Computed values

When the (110) surface of InPb4Te5 (I4/mmm) (6.4 Å film) is calculated with GGA-PBEsol, the density of states within about 0.2 eV of the Fermi level is 0.217 states/eV per atom.